Calculations on the reactant complex (RC) for RhCl3 + (CH3)2NNH2 → Rh(CH3N(CH3)NH)Cl2 + HCl (protolysis, gas phase) (total electron spin 0) with ωB97X-D3(BJ) yield a Rh–Cl distance (bond broken in the reaction) of 2.32 Å, a Mayer bond order (MBO) of the Rh–Cl bond cleaved during the reaction of 0.78, a H–N distance (bond broken in the reaction) of 1.01 Å, a Mayer bond order (MBO) of the H–N bond cleaved during the reaction of 0.92, a Rh-N bond distance (bond that forms during the reaction) of 1.96 Å and a Mayer bond index of the Rh-N bond that the reaction creates of 1.15.
Calculations on the protolysis of Rh(EtCp)(CO)2 with HCl in the gas phase, yielding RhCl(CO)2 + EtCpH (EtCpH: 1-ethylcyclopentadiene) with ωB97X-D3(BJ) yield a new Rh–Cl bond length in the first product of 2.24 Å, a Mayer bond order (MBO) of the newly formed Rh–Cl bond in the first product of 0.84, a Hirshfeld charge of Rh in the first product of 0.27 e, a d(H–C) of the new bond in the second product of 1.11 Å and a Mayer bond order of the new H-C bond in the second product of 0.92.